formula, symmetry, theory, largest local moment [μB], spontaneous magnetization [T], energy by which FM order is favored over the best competing order [meV per magnetic atom]
Ga15RuON15, Cm, r2SCAN meta-GGA, 2.17, 0.00, -4
TlCrTeO₆, P3̄1c, r2SCAN meta-GGA, 2.35, 0.00, -12